{"compound": "Ir₂Co₄Ni", "space_group": "Imm2", "method": "vdW-DF2", "average DOS within approximately ±0.4 eV of the Fermi level [states/eV per atom]": 1.490, "spin polarization P close to the Fermi level [%]": -20.62, "largest local magnetic moment (spin contribution) [μB]": 1.621}
{"compound": "ZnC", "space_group": "P6₃/mmc", "system": "gallium-on-zinc substitution, with 25% gallium", "method": "DFT (r2SCAN)", "average DOS within approximately ±0.4 eV of the Fermi level [states/eV per atom]": 0.149}
{"compound": "1T-titanium(IV) selenide", "system": "hafnium-on-titanium substitution, with 11.1% hafnium", "method": "rVV10", "average DOS within approximately ±0.4 eV of the Fermi level [states/eV per atom]": 0.376}
{"compound": "Ti5Ge3", "space_group": "P63/mcm", "system": "Ru substituting for Ge, 1 in 12", "method": "r2SCAN+SOC", "average DOS within approximately ±0.4 eV of the Fermi level [states/eV per atom]": 0.767}
{"compound": "MnFeCo₂Ni₄", "space_group": "P4̄m2", "method": "DFT (r2SCAN)", "average DOS within approximately ±0.4 eV of the Fermi level [states/eV per atom]": 0.695, "spin polarization P close to the Fermi level [%]": -54.20, "largest local magnetic moment (spin contribution) [μB]": 3.547}
{"compound": "TaNbW₄Mo₂", "space_group": "P4̄m2", "method": "TM", "average DOS within approximately ±0.4 eV of the Fermi level [states/eV per atom]": 0.438}
{"compound": "V2Pt9Ag", "space_group": "P4/mmm", "system": "Ir substituting for Pt (site 1 of 4), 1 in 18", "method": "r2SCAN+rVV10", "average DOS within approximately ±0.4 eV of the Fermi level [states/eV per atom]": 0.875, "spin polarization P close to the Fermi level [%]": 26.83, "largest local magnetic moment (spin contribution) [μB]": 1.356}
{"compound": "Mg₃RhPd₂Ga₃", "space_group": "P6̄2m", "system": "indium-on-magnesium substitution, 1/9 substitution", "method": "DFT (PBEsol)", "average DOS within approximately ±0.4 eV of the Fermi level [states/eV per atom]": 0.404}
{"compound": "famatinite-type Cu₃AsSe₄", "system": "niobium-on-copper substitution (site 2 of 2), 1/15 substitution", "method": "BEEF-vdW", "average DOS within approximately ±0.4 eV of the Fermi level [states/eV per atom]": 0.387}
{"compound": "LaAg2Sn", "space_group": "P63/mmc", "system": "Pb substituting for Sn, 1 in 8", "method": "TASK", "average DOS within approximately ±0.4 eV of the Fermi level [states/eV per atom]": 0.526}
{"compound": "Pt₃Ag₂", "space_group": "P1", "method": "DFT (PBEsol)", "average DOS within approximately ±0.4 eV of the Fermi level [states/eV per atom]": 0.863}
{"compound": "TiCu₂", "space_group": "Fd3̄m", "system": "vanadium-on-titanium substitution, 1/8 substitution", "method": "DFT (PBEsol)", "average DOS within approximately ±0.4 eV of the Fermi level [states/eV per atom]": 1.033, "spin polarization P close to the Fermi level [%]": 25.05, "largest local magnetic moment (spin contribution) [μB]": 2.292}